DFT results

Calculations on the point defect Va_S[0] in Bi₄SeS [P3̄m1] (36-atom simulation cell) with PBE+D3(BJ) yield an average nearest-neighbor outward relaxation at the defect site of -0.004 angstrom and a largest displacement of a host atom of 0.206 angstrom. Calculations on the point defect Va_Zn[0] (site 2 of 4) in Zn₄Cd₂Se₃Te₃ [P3m1] (36-atom simulation cell) with DFT (PBEsol) yield an average nearest-neighbor outward relaxation at the defect site of -0.217 angstrom and a largest displacement of a host atom of 0.287 angstrom. Calculations on the point defect Va_Mo[0] (site 2 of 2) in SnMo₃S₈ [P6̄m2] (36-atom simulation cell) with r²SCAN+D3(BJ) yield an average nearest-neighbor outward relaxation at the defect site of 0.057 angstrom and a largest displacement of a host atom of 0.335 angstrom. Calculations on the point defect Va_Ga[0] in Ga₃Lu [Pm3̄m] (32-atom simulation cell) with DFT (r2SCAN) yield an average nearest-neighbor outward relaxation at the defect site of -0.040 angstrom and a largest displacement of a host atom of 0.070 angstrom. Calculations on the point defect Va_Al[0] (6-fold site) in Al₂GaInO₆ [Cm] (30-atom simulation cell) with DFT (PBE) yield an average nearest-neighbor outward relaxation at the defect site of 0.322 angstrom and a largest displacement of a host atom of 0.468 angstrom. Calculations on a neutral Cu vacancy in RbThCuS3 [Cmcm] (36-atom cell) with DFT (r2SCAN) yield an average nearest-neighbor outward relaxation at the defect site of 0.207 angstrom and a largest displacement of a host atom of 0.235 angstrom. With PBE+D3(BJ), we obtain for the point defect Va_Se[0] (next to 3 Bi) in BiSbSe₃ [R3m] (35-atom simulation cell) an average nearest-neighbor outward relaxation at the defect site of -0.149 angstrom and a largest displacement of a host atom of 0.183 angstrom. Calculations on the point defect Va_H[0] (site 1 of 2) in CuH₂AsO₄ [Pna2₁] (32-atom simulation cell) with DFT (PBE) yield an average nearest-neighbor outward relaxation at the defect site of 0.321 angstrom and a largest displacement of a host atom of 0.356 angstrom. Calculations on a neutral Fe vacancy in marcasite-type FeSe2 [Pnnm] (24-atom cell) with DFT (PBE) (remark: doubtful) yield an average nearest-neighbor outward relaxation at the defect site of 0.041 angstrom and a largest displacement of a host atom of 0.068 angstrom. With DFT (r2SCAN), we obtain for the point defect Va_W[0] in potassium orthotungstate [C2/m] (28-atom simulation cell) an average nearest-neighbor outward relaxation at the defect site of -0.599 angstrom and a largest displacement of a host atom of 1.246 angstrom. With DFT (PBEsol), we obtain for a neutral Zn vacancy in CdHgZnTe3 [P3m1] (under -2.4% of biaxial strain in the (0001) plane (on the ordered crystal's own axes), 24-atom cell) an average nearest-neighbor outward relaxation at the defect site of -0.189 angstrom and a largest displacement of a host atom of 0.374 angstrom. With PBE+D3(BJ), we obtain for the point defect Va_Mo[0] (next to 2 S and 4 Se) in Mo₂WS₃Se₃ [Cm] (27-atom simulation cell) an average nearest-neighbor outward relaxation at the defect site of -0.032 angstrom and a largest displacement of a host atom of 0.178 angstrom.